Within r2SCAN+rVV10, Ca3GeSe2S2 in Cm is found to have a shear modulus of elasticity of 31 GPa and a tensile modulus of 77 GPa. Within PBEsol, Al5GeP4 in I-4 is found to have a mean atomic volume of 21.1 Å3/atom. Within r2SCAN+rVV10, cinnabar (HgS) in P3121 is found to have a ρ of 8.11 g/cc, an energy relative to competing phases of -158 meV per atom and an atomization energy per atom of 2.15 eV per atom. Experiment gives it a density of 8.17 g/cm³ (red, hexagonal, 298 K). Experiment gives HgS (phase not stated) a cohesive energy of 398.3 kJ/mol (enthalpy of atomisation at 298 K). Within r2SCAN, NaSiBO4 in Cc is found to have a calculated energy band gap of 5.98 eV. Na3LuY2(P2S6)3 in P1 was studied in r2SCAN+rVV10, where its magnetization M equals 0.00 Bohr magnetons per atom. Within r2SCAN, Co5Pt4 in I4/mmm is found to have an E_f of -0.11 eV per atom. Within r2SCAN, RbHf7N8 in P-6m2 is found to have an E_f of -1.75 eV per atom. The (131) surface of ZrSi2 in Cmcm was studied in r2SCAN, where its surface energy γ equals 1.61 J/m2.